compound & symmetry & system & method & computed energy gap Eg of the lithium-filled host [eV] \\
\hline
ramsdellite manganese dioxide & - & element: Li & r²SCAN+U & 1.28 \\
NaMo₂O₄ & P2/m & element: Li & r²SCAN+U & 3.52 \\
murdochite-type Mg₆MnO₈ & - & - & r²SCAN+U & 1.05 \\
Cu₂Cr₂O₇Cl₂ & C2 & element: Li & r2SCAN meta-GGA & 0.00 \\
CuNi₄O₈ & C2/m & - & r²SCAN+U & 0.00 \\
MgCrVO4 & P4122 & element: Li & r²SCAN+U & 1.69 \\
AlCrVO₇ & P2₁ & element: Li & r2SCAN meta-GGA & 0.51 \\
CuFeO₃ & R3̄ & - & r²SCAN+U & 0.00 \\
Cr₂O₃(AsO₄) & P1 & element: Li & r²SCAN+U & 0.56 \\